amorphous indium tungsten oxide (In:W = 14:1 in atomic ratio) with interstitial hydrogen (156-atom model no. 5) was studied in HSE06 (relaxed in HSE06) + transition-state theory with r2SCAN prefactors (remark: a learned potential made the glass; the activation energy is too high, to judge by measurements on In-Ga-Zn oxides), where its activation energy of the defect's diffusivity (charge +1, 100 to 400 °C) equals 1.38 eV and its log10 of the diffusivity's Arrhenius prefactor in cm²/s (charge +1, 100 to 400 °C) equals -0.8. H_i in a-In-Al-Zn-O (In:Al:Zn = 3:1:2) (154-atom model no. 4) was studied in HSE06 + transition-state theory with r2SCAN prefactors (remark: a learned potential made the glass; the activation energy is too high, to judge by measurements on In-Ga-Zn oxides), where its activation energy of the defect's diffusivity (charge +1, 100 to 400 °C) equals 1.39 eV and its log10 of the diffusivity's Arrhenius prefactor in cm²/s (charge +1, 100 to 400 °C) equals -1.9. H_i in a-In-W-Zn-O (In:W:Zn = 3:1:2) (155-atom model no. 2) was studied in DD-PBE0 + transition-state theory with r2SCAN prefactors (remark: a learned potential made the glass; the activation energy is too high, to judge by measurements on In-Ga-Zn oxides), where its activation energy of the defect's diffusivity (charge +1, 100 to 400 °C) equals 1.00 eV and its log10 of the diffusivity's Arrhenius prefactor in cm²/s (charge +1, 100 to 400 °C) equals -1.9. interstitial H in amorphous In-Si oxide (In:Si = 5:1) (155-atom sample no. 2) was studied in DD-PBE0 + transition-state theory with r2SCAN prefactors (remark: a learned potential made the glass; the activation energy is too high, to judge by measurements on In-Ga-Zn oxides), where its activation energy of the defect's diffusivity (charge +1, 100 to 400 °C) equals 1.30 eV and its log10 of the diffusivity's Arrhenius prefactor in cm²/s (charge +1, 100 to 400 °C) equals -1.3.